Simulation summary

1. an O vacancy near the interface of amorphous Y2O3 on amorphous SiO2, 4.3 Å into the amorphous SiO2 from interface 1, at a site bonded to 2 Si: HISS (remark: one site in one model; shallow levels aren't counted) stable charge state at the a-Y2O3 VBM 2 e, equilibrium charge state at E_F = E_C in a-Y2O3 0.00 e